DFT results

Zn<sub>4</sub>Pd<sub>2</sub>Ba<sub>3</sub> (C2/m) by r²SCAN => cell parameter a 12.15 Å, b-axis lattice constant 4.476 Å, c-axis lattice parameter 9.142 Å
VTi<sub>3</sub>C<sub>2</sub>P<sub>2</sub> (P3m1), neutral vacancy on the C sublattice (v<sub>C</sub>) (next to 6 Ti), 32-atom cell by PBEsol+DMFT => largest long-lived d-shell local moment in the paramagnetic state 0.154 μB, largest instantaneous d-electron local moment 1.790 μB
YZrN2 (P4/mmm) by rev-vdW-DF2 => density of electronic states g(E) within roughly 0.4 eV on either side of the Fermi level 0.242 states/eV per atom
Ba2Ir2BGe2 (C2/m) by PET-OMAD-S (machine-learned potential) (remark: without LO-TO splitting) => maximum zone-center phonon frequency (no LO-TO splitting) 856 cm-1
AgZn2GaS4 (I-42m) by PBEsol (remark: without LO-TO splitting) => maximum zone-center phonon frequency (no LO-TO splitting) 358 cm-1
RhMo<sub>4</sub>V<sub>5</sub> (P4/mmm), (1 0 1)-oriented surface, 5.9 Å film by PET-OMAD-S (machine-learned potential) => E<sub>surf</sub> 3.1 J/m2
ZnAuLa<sub>2</sub>Si<sub>2</sub> (P-6m2), neutral vacancy on the Au sublattice (V<sub>Au</sub>), 24-atom cell by r²SCAN => avg. 1NN radial relaxation around the defect (+ outward, − inward) 0.038 Å, greatest distance moved by any host atom 0.044 Å
Al<sub>4</sub>Ag<sub>3</sub>Ni<sub>5</sub>Ti<sub>4</sub> (P-43m) by EAM (force field) => max. Γ phonon freq. (computed cell) 274.9 cm-1, TiAg<sub>2</sub>Al–TiNi<sub>2</sub>Al mixing energy (Fm-3m endmembers as reference) 52.66 meV per atom